According to BLYP, the (010) surface plane of Ga₂In₂La₃ (C2/m) (10.4 Å slab) has a work function φ of 2.23 eV.
According to r2SCAN, the (010) surface plane of ordered In₀.₆Ga₀.₄As₀.₂Sb₀.₈ (Cm) (4.4 Å slab) has an E_vac − E_VBM of 5.08 eV.
According to HSE06, CuRu5Pt2Zn2 (C2) has an E_form of 0.10 eV/atom.
According to r2SCAN, the (100) surface plane of AuPtRhTi (I-4m2) (9.9 Å slab) has a density of electronic states g(E) within roughly 0.2 eV on either side of the Fermi level of 0.644 states/eV per atom.